Computed values

At the LAK with a full core hole on r²SCAN geometries level, an O atom (neighbours Ga at 1.91 Å (which has 3 O), Zn at 2.00 Å (4 O), Zn at 2.00 Å (4 O), Zn at 2.17 Å (4 O); 2.48 Å from the defect) at an O vacancy (charge 0; the missing O was bonded to 1 Ga and 3 Zn; nearest metals Ga at 1.4 Å, Zn at 1.7 Å, Zn at 2.0 Å, Zn at 2.3 Å and Zn at 3.4 Å) in amorphous Ga-Zn oxide (Ga:Zn = 1:5) (1 eV broadening, energy scale calibrated to ZnO's measured peak) (remark: not checked against measurements; a learned potential made the glass) shows a peak cross-section of the O K-edge absorption (1st of 2 peaks) of 1.12 Mb and a peak cross-section of the O K-edge absorption (2nd of 2 peaks) of 0.59 Mb.

According to LAK with a full core hole on r²SCAN geometries, an O atom (neighbours Ga at 1.92 Å (which has 4 O), Zn at 1.96 Å (4 O), Zn at 2.07 Å (4 O), Zn at 2.08 Å (4 O); 2.9 Å from the defect) at an O vacancy (charge +2; the missing O was bonded to 2 In and 2 Zn; nearest metals In at 2.4 Å, Zn at 2.4 Å, In at 2.4 Å, Zn at 2.5 Å and Zn at 3.2 Å) in amorphous InGaZnO4 quenched at 270 K/ps (1 eV broadening, energies calibrated against the measured ZnO peak) (remark: not checked against measurements; a learned potential made the glass) has a peak cross-section of the O K-edge absorption (the only peak) of 1.30 Mb.

According to r²SCAN with half a core hole, an O atom (neighbours Ga at 1.80 Å (which has 4 O), Zn at 1.91 Å (4 O), In at 2.39 Å (5 O)) in amorphous 1:4:1 indium-gallium-zinc oxide (melt-quench model no. 8, without defects, 1 eV smearing, energy calibration from the experimental ZnO peak position) (remark: not checked against measurements; a learned potential made the glass) has a peak cross-section of the O K-edge absorption (1st of 4 peaks) of 0.88 Mb, a peak cross-section of the O K-edge absorption (2nd of 4 peaks) of 1.15 Mb, a peak cross-section of the O K-edge absorption (3rd of 4 peaks) of 0.88 Mb and a peak cross-section of the O K-edge absorption (4th of 4 peaks) of 0.51 Mb.

At the r²SCAN with a full core hole level, an O atom (neighbours Ga at 1.87 Å (which has 4 O), In at 2.15 Å (5 O), In at 2.18 Å (6 O); 2.6 Å from the defect) at an O vacancy (charge +2; the missing O was bonded to 1 In and 2 Ga; nearest metals Ga at 2.2 Å, In at 2.3 Å, Ga at 2.4 Å, Ga at 3.4 Å and Zn at 3.5 Å) in amorphous In-Ga-Zn oxide (In:Ga:Zn = 2:3:1) (1 eV broadening, energy scale calibrated to ZnO's measured peak) (remark: not checked against measurements; a learned potential made the glass) shows a peak cross-section of the O K-edge absorption (1st of 2 peaks) of 1.42 Mb and a peak cross-section of the O K-edge absorption (2nd of 2 peaks) of 0.83 Mb.

According to LAK with a full core hole on r²SCAN geometries, an O atom (neighbours Ga at 1.82 Å (which has 4 O), Ga at 1.88 Å (4 O), In at 2.12 Å (5 O)) in amorphous In-Ga-O with In:Ga = 1:2 (melt-quench model no. 1, without defects, 1 eV smearing, energy calibration from the experimental ZnO peak position) (remark: not checked against measurements; a learned potential made the glass) has a peak cross-section of the O K-edge absorption (1st of 3 peaks) of 1.08 Mb, a peak cross-section of the O K-edge absorption (2nd of 3 peaks) of 0.89 Mb and a peak cross-section of the O K-edge absorption (3rd of 3 peaks) of 0.89 Mb.

At the r²SCAN with a full core hole level, an O atom (of a hydroxyl; neighbours Ga at 1.83 Å (which has 4 O), Ga at 2.06 Å (5 O); H at 0.973 Å; 0.97 Å from the defect) at interstitial H (charge +1; as a hydroxyl; nearest metals Ga at 2.4 Å, Zn at 2.6 Å, Ga at 2.6 Å, Zn at 3.1 Å and Ga at 3.1 Å) in amorphous Ga-Zn-O with Ga:Zn = 5:1 (1 eV broadening, energies calibrated against the measured ZnO peak) (remark: not checked against measurements; a learned potential made the glass; includes a lasting rearrangement of the glass) shows a peak cross-section of the O K-edge absorption (1st of 3 peaks) of 1.68 Mb, a peak cross-section of the O K-edge absorption (2nd of 3 peaks) of 0.70 Mb and a peak cross-section of the O K-edge absorption (3rd of 3 peaks) of 0.78 Mb.